Simulation summary

PBE0-D3(BJ) run on gaseous ZrCp2F2 finished: shortest Zr-C bond length (center to ligand) = 2.522 Å, longest center-to-ligand Zr-C distance = 2.546 Å, R(Zr-F), central atom-ligand = 1.937 Å, IAO partial charge of the central Zr atom = 1.61 e, Bader partial charge on the Zr centre = 2.41 e